Q: What does MS-PBEl give for Pd5AuSb (P4/mmm)?
A: The formation energy from the elements is -0.3 eV/atom.

Task: estimate the OFR2 result for HfZr4Zn5 (P4/mmm) (remark: doubtful: it includes the strain energy of another functional's geometry).
Answer: formation energy from the elements -0.3 eV/atom

Task: estimate the MACE-MPA-0 (machine-learned potential) result for CaCoNiSiGe (P4mm).
Answer: formation energy from the elements -0.6 eV/atom

Q: What does RPA@PBEsol give for FeCo2Ni (P4/mmm) (remark: doubtful: it includes the strain energy of another functional's geometry)?
A: The formation energy from the elements is 0.0 eV/atom.

Q: What does r²SCAN give for Sn4Ge7C5 (Pm)?
A: The formation energy from the elements is 0.6 eV/atom.

Task: estimate the HSE result for Ta2CrOs (P4/mmm).
Answer: formation energy from the elements -0.2 eV/atom

Q: What does r²SCAN give for Pt6Mn5Cu (C2/m) (remark: not the ground state)?
A: The formation energy from the elements is -0.5 eV/atom.

Task: estimate the SOGGA result for TaGe2 (tantalum digermanide) (Pnma) (remark: doubtful: it includes the strain energy of another functional's geometry).
Answer: formation energy from the elements -0.3 eV/atom

Task: estimate the PET-MAD-S 1.6 (machine-learned potential) result for Mg4CdHgZn2Se8 (Pm).
Answer: formation energy from the elements -1.1 eV/atom

Task: estimate the r²SCAN result for Cr3Al2C2 (Cmmm) (remark: not the ground state; doubtful: it includes the strain energy of another functional's geometry).
Answer: formation energy from the elements 0.3 eV/atom

Task: estimate the GGA-PBEsol result for In2GeS5 (P1).
Answer: formation energy from the elements -0.4 eV/atom

Q: What does r²SCAN give for Co6PdNi5 (Immm)?
A: The formation energy from the elements is 0.0 eV/atom.

Task: estimate the MACE-MPA-0 (machine-learned potential) result for InGa4N5 (Cm).
Answer: formation energy from the elements -0.4 eV/atom

Q: What does LDA give for VPt7 (Fm-3m) (remark: doubtful: it includes the strain energy of another functional's geometry)?
A: The formation energy from the elements is -0.2 eV/atom.

Q: What does WC give for SrMgAg2In2 (P-3m1)?
A: The formation energy from the elements is -0.3 eV/atom.

Task: estimate the SevenNet-l3i5 (machine-learned potential) result for BaCaSn2O6 (R32).
Answer: formation energy from the elements -2.2 eV/atom